Simulation summary

C6 Si5 V1 [P$\bar{4}$m2], P = 10 GPa / revTPSS / N(E) within ~0.4 eV of E$_F$ 0.165 states/eV per atom
Ge1 O8 Si1 W2 [P3m1], lattice fixed to that of Hf$_2$GeSiO$_8$ / DFT (PBEsol) (remark: doubtful) / N(E) within ~0.4 eV of E$_F$ 0.324 states/eV per atom
Mo4 Se3 Te5 [Pm] / r2SCAN+D3(BJ) (remark: doubtful: the average over energy may be far from the value at the Fermi level itself, and can even change the other way) / N(E) within ~0.4 eV of E$_F$ 0.284 states/eV per atom
Ge2 Sc2 Te5 [P3m1], 36% unlike-species pairs, P3m1 ordering / DFT-LDA / N(E) within ~0.4 eV of E$_F$ 0.249 states/eV per atom